DFT results

We ran r²SCAN+rVV10 on C2H6 on a free-standing WS2 monolayer (molecular adsorption, coverage 0.72 nm⁻²) and found that its shortest nonbonded distance from adsorbate H to surface S is 3.00 Å, its largest change in C-H bond length on adsorption is 0.002 Å and its largest change in C-C bond length on adsorption is -0.001 Å.